DFT results

S6Y5 [C2/m], shear strain of +1.12% between the [010] and [001] directions; AM05; density of states within about 0.4 eV of the Fermi energy: 0.355 states/eV per atom
CoNiRu2Si4Sr4 [Aem2]; r2SCAN+rVV10; density of states within about 0.4 eV of the Fermi energy: 0.602 states/eV per atom; configurational energy (I-42m ordering taken as zero): 9.984 meV per atom